Computed values

formula, case, functional, remark, "Et − Ev (+2/+1), 4H-SiC [eV]"
"a C dangling bond (backed by three C, a C on a Si site of the top layer) with added NH2 near the interface of SiO2 on the polar faces of 4H-SiC (model 4)", "1.1 Å into the 4H-SiC from interface 1, the Si face, (0001), of 4H-SiC against SiO2", HISS, one site in one model; one charge is only metastable; a lower structure may be missing; the defect moves or rebonds away from this site; a broken-symmetry spin state; its depth differs with its charge; the same calculation in HSE06 missed its lab check, -0.64